formula & symmetry & functional & result \\
\hline
Ga2SiTe & Pna2_1 & DFT-HSE06 & calculated band gap E_g 1.18 eV \\
LaMn2Ni3 & P6/mmm & DFT-r2SCAN & calculated density 7.52 g/cm³; decomposition energy ΔE_d (compound minus competing phases) 39 meV per atom; cohesive energy (E_coh) 4.30 eV atom⁻¹; electronic density of states at the Fermi level N(E_F) 0.50 per eV per atom \\